First-principles data

Within DFT-r2SCAN, VCu3O6 (Cmc21, no. 36) is found to have an effective hole mass parallel to a of 2.9 m_e and a hole mass parallel to the c-axis of 3.0 m_e.

Within r2SCAN+rVV10, C13H8N2O5 (Fdd2, no. 43) is found to have a hole mass parallel to the c-axis of 24 m_e.

Within r2SCAN+rVV10, HoNaK2Cl6 (P21/c, no. 14) is found to have an effective mass of holes at 16° to the c-axis of 10 m_e, a hole effective mass along [010] of 24 m_e and a mh* (16° from a*) of 28 m_e.

Within r2SCAN+rVV10, C28H36N2 (P-1, no. 2) is found to have a hole mass 14° off [01−1] of 7.7 m_e and a hole mass 19° off [1−10] of 27 m_e.